According to r2SCAN, CuAl in P213 has a ρ_calc of 5.64 g/cc, an energy relative to competing phases of 72 meV/atom, a cohesive energy of the solid of 3.91 eV/atom and a DOS at the Fermi level of 0.24 per eV per atom. When CuAl (η, C2/m) is measured, the density is 5.31 g/cm³.
At the r2SCAN level, SrLa4Sb4Te in I4/mmm shows a ρ_calc of 5.84 g/cc, an energy relative to competing phases of 19 meV/atom, a cohesive energy of the solid of 4.61 eV/atom and a DOS at the Fermi level of 0.019 per eV per atom.
At the r2SCAN+U level, CdMnO2 in I-42d shows a mean atomic volume of 14.7 Å³/atom.
According to r2SCAN, CsMnCu3Au4 in Cm has a mean atomic volume of 20.8 Å³/atom.
According to r2SCAN, Ti2Ta3C3N2 in I4/mmm has a ρ_calc of 11.07 g/cc, an energy relative to competing phases of 37 meV/atom and a cohesive energy of the solid of 7.72 eV/atom.
At the r2SCAN+rVV10 level, manganese monotelluride (MnTe) in Pnma shows a ρ_calc of 5.09 g/cc and a cohesive energy of the solid of 3.51 eV/atom. In experiments on MnTe (P63/mmc), the cohesive energy is 585 kJ/mol (heats of formation). In experiments on MnTe (hexagonal, P63/mmc), the density is 6 g/cm³ (298 K).
At the r2SCAN level, RbLuTe2 in R-3m shows a ρ_calc of 5.90 g/cc, an energy relative to competing phases of -113 meV/atom and a cohesive energy of the solid of 3.97 eV/atom.
At the r2SCAN+rVV10 level, Rb2Lu2TeS3 in R3m shows a bulk modulus of 46 GPa, a rigidity modulus of 29 GPa and a Young's modulus of 73 GPa.
At the HSE06 level, Mg3Zn3N4 in Pmc21 shows a mean atomic volume of 12.0 Å³/atom.
At the LAK level, SrMgSi in Pnma shows a formation energy from the elements of -0.39 eV/atom.
According to HSE06, lithium orthothiostannate (Li4SnS4) in I-42m has a calculated direct band gap of 3.92 eV. In the lab, Li4SnS4 (orthorhombic, Pnma) shows a band gap of 3.54 eV.
According to r2SCAN, V7Os5Be4 in P2 has a calculated energy band gap of 0.00 eV.
At the r2SCAN level, Ba7Rh2O11 in I4/mmm (remark: the magnetic order is undecided) shows a maximum local moment m_max of 0.57 μ_B, a magnetization of 0.00 T, an absolute DOS spin polarization at E_F of 0.0 % and an energetic preference for ferromagnetism over the lowest-lying alternative ordering of 0.0 meV per magnetic atom.
According to PBE, CrWO4 in P-1 has a ρ_calc of 7.84 g/cc, an energy relative to competing phases of 49 meV/atom and a cohesive energy of the solid of 6.17 eV/atom.
According to r2SCAN, MnVO(PO4) in C2/c has a ρ_calc of 3.98 g/cc and a cohesive energy of the solid of 5.62 eV/atom.
According to r2SCAN+rVV10, Rb2Sr(TeO3)2 in R-3m has a calculated direct band gap of 3.98 eV.